Calculated properties

With rev-vdW-DF2, we obtain for an ordered monolayer of the phosphonic acid C4H11O3P (R-PO(OH)2 → RPO3H* + ½ H2, R = butyl) on clean tantalum (110) surface (remark: not checked against measurements; a small difference, which magnifies errors) a reaction energy ΔE_r per molecule inserted into the monolayer (from 4.35 to 5.21 molecules/nm², negative if downhill) of -2.7 eV.
With r2SCAN+rVV10 on rev-vdW-DF2 geometries, we obtain for an ordered monolayer of the aminosilane C22H49NSi (O-H* + R-SiMe2(NMe2) → O-SiMe2R* + HNMe2, R = octadecyl) on hydroxylated rutile SnO2(110), with 4.7 terminal OH and 4.7 bridging OH per nm² (remark: not checked against measurements; sensitive to the slab's thickness; a small difference, which magnifies errors) a reaction energy ΔE_r per molecule inserted into the monolayer (from 2.33 to 3.11 molecules/nm², negative if downhill) of -0.9 eV.
Calculations on an ordered monolayer of the carboxylic acid C7HF5O2 (R-COOH → RCOO* + H*, R = pentafluorophenyl, H* on a surface anion) on bare (001)-oriented monoclinic HfO₂ surface with rev-vdW-DF2 (remark: not checked against measurements; the surface may rebuild to a lower form; a small difference, which magnifies errors; at one density or more, includes a rearrangement of the surface; at one density or more, the reference surface relaxed to a lower form) yield a reaction energy ΔE_r per molecule inserted into the monolayer (from 1.90 to 2.53 molecules/nm², negative if downhill) of -3.2 eV.
Calculations on an ordered monolayer of the sulfonic acid C4H10O3S (R-SO3H → RSO3* + ½ H2, R = butyl) on clean silver (111) surface with BEEF-vdW on rev-vdW-DF2 geometries (remark: not checked against measurements; a small difference, which magnifies errors) yield a reaction energy ΔE_r per molecule inserted into the monolayer (from 3.47 to 3.97 molecules/nm², negative if downhill) of -2.2 eV and a reaction energy ΔE_r per molecule inserted into the monolayer (from 3.97 to 4.63 molecules/nm², negative if downhill) of -0.2 eV.